Computed values

We ran r²SCAN+U+rVV10 on Co1 Na1 O6 Sm1 W1 in P2_1 (remark: 4f moments left out) and found that its maximum local moment m_max is 2.60 Bohr magnetons, its magnetisation μ0M is 0.00 T and its energy of the lowest non-ferromagnetic order relative to the ferromagnetic state is -4 meV per magnetic atom.